Calculated properties

| crystal | space group | case | method | result |
|---|---|---|---|---|
| AlGa$_2$ScN$_4$ | I$\bar{4}$, No. 82 | - | DD-RSH-CAM | calculated minimum direct energy gap 4.872 eV |
| AlIr$_2$Ti | Fm$\bar{3}$m, No. 225 | - | rVV10 | minimum optical phonon frequency ω$_{min}$ at the Γ point (imaginary modes negative) 67.66 cm⁻¹ |
| YFI$_2$ | P6$_3$/mmc, No. 194 | -1.5% biaxial strain in the (11-20) plane | HSE06+D3 | minimum optical phonon frequency ω$_{min}$ at the Γ point (imaginary modes negative) 12.99 cm⁻¹ |
| pirquitasite (silver zinc tin sulfide) | I$\bar{4}$, No. 82 | - | hybrid DFT (HSE06) | cell volume per atom 23.3 Å3/atom |